Computed values

According to B2GP-PLYP-D3(BJ)//ωB97X-D3(BJ), the gas-phase dissociative ionization e⁻ + BCl(OMe) → BCl⁺ + OCH3 + 2 e⁻ (remark: not checked against measurements) has a 0 K thermochemical threshold energy of 13.99 eV.